compound	space group	system	theory	ground-state Bader charge of P [e]	P Bader charge variation ΔQ with respect to the perfect lattice [e]
zinc-blende InP	F-43m, no. 216	N substitutional on P next to H in an interstitial position, charge +1, atom: P with 4 In at 2.49 to 2.60 Å, 3.8 Å from the defect	r²SCAN	-0.81	0.01